DFT results

Calculations on C$_5$H$_{10}$ClNO in P2$_1$2$_1$2$_1$ with r²SCAN+rVV10 shifted to the HSE06 gap yield a direct optical absorption onset E$_{onset}$ at 1 μm⁻¹ of 5.96 eV, a calculated onset–gap separation (E$_{onset}$ − E$_{gap}$) of 0.07 eV, a direct optical absorption onset E$_{onset}$ at 10 μm⁻¹ of 6.03 eV, a direct absorption coefficient at 589 nm of 0.00 per μm and an ideal solar cell efficiency for a 0.5 μm thick absorber with direct absorption only of 0.0 %.

Calculations on Tl3Ce3ZrSe8 in R-3m with r²SCAN+rVV10 yield a m$_e$* (∥ ab) of 0.73 m_e and an electron effective mass along c of 6.0 m_e.

With r²SCAN+U, we obtain for Cr$_2$ScYO$_6$ in R3 an electric field gradient V$_{zz}$ at Y of 11.4 ×10²¹ V/m², an asymmetry parameter η of the Y EFG tensor of 0.00, an electric field gradient V$_{zz}$ at Sc of 3.57 ×10²¹ V/m², an asymmetry parameter η of the Sc EFG tensor of 0.00, an absolute value of eQV_zz/h at the scandium nucleus of 19.0 MHz and a max. NQR freq. (Sc) of 4.07 MHz.

Calculations on Ga$_2$Te$_2$S in Cc with r²SCAN+rVV10 yield a heat of formation of -0.50 eV per atom.

Calculations on BeHg$_3$Se$_4$ in I$\bar{4}$2m with r²SCAN+rVV10 yield a number of 5d electrons per mercury atom in filled states of 10, an occupied Hg 5d band center relative to the valence band maximum of -6.59 eV, a number of 4p electrons per selenium atom in filled states of 4.8 and an occupied Se 4p band center relative to the valence band maximum of -2.61 eV.

With r²SCAN, we obtain for Rh$_2$Ca$_2$Li in Immm a Bader volume averaged over Li sites of 3.5 Å³, a Bader volume averaged over Ca sites of 15.0 Å³ and a Bader volume averaged over Rh sites of 34.5 Å³.

With r²SCAN+rVV10, we obtain for BiGa$_4$As$_3$ in P$\bar{4}$3m a ratio of bulk modulus to shear modulus of 1.63, a longitudinal wave velocity of 4.40 km s⁻¹, a speed of sound (transverse waves) of 2.56 km s⁻¹, a v$_m$ of 2.84 km s⁻¹, a Debye temperature of 290 K and a lower limit of lattice thermal conductivity of 0.63 W/m·K.

With r²SCAN shifted to the HSE06 gap+SOC, we obtain for CsRb4I5 in R-3m a direct optical absorption onset E$_{onset}$ at 1 μm⁻¹ of 4.64 eV, a calculated onset–gap separation (E$_{onset}$ − E$_{gap}$) of 0.02 eV, a direct optical absorption onset E$_{onset}$ at 10 μm⁻¹ of 5.37 eV, a direct absorption coefficient at 589 nm of 0.00 per μm and an ideal solar cell efficiency for a 0.5 μm thick absorber with direct absorption only of 0.0 %.